First-principles data

r2SCAN+rVV10 gives the half-Heusler ScRhTe(110) surface an E_surf of 1.30 J/m2.
DFT-r2SCAN gives the Ta6Mo5Mn(001) surface (Immm, no. 71) an E_surf of 2.77 J/m2.